DFT results

amorphous In-Ga-Zn oxide (In:Ga:Zn = 1:3:6), O atom (bonded to 1 Ga and 3 Zn; 3.84 Å from the defect) at an O vacancy holding two H (charge 0; as two H on metals; the missing O was bonded to 4 Zn; nearest metals Zn at 1.8 Å, Zn at 2.1 Å, Zn at 2.4 Å, Zn at 2.8 Å and Ga at 3.4 Å) / r²SCAN (remark: such values missed their lab check; a learned potential made the glass) / quadrupole coupling C_Q of ¹⁷O 3.01 MHz / field-gradient asymmetry η 0.71
amorphous oxide with a metal composition of In:Ga:Zn = 2:1:2, O atom (bonded to 1 In and 2 Zn; to 1 In, 1 Ga and 2 Zn without the defect; 3.25 Å from the defect) at an O vacancy (charge 0; the missing O was bonded to 1 Ga and 3 Zn; nearest metals Zn at 1.2 Å, Ga at 1.9 Å, Zn at 2.3 Å, Zn at 2.6 Å and Zn at 3.6 Å) / HSE06 on r²SCAN geometries (remark: such values missed their lab check; a learned potential made the glass) / quadrupole coupling C_Q of ¹⁷O -2.75 MHz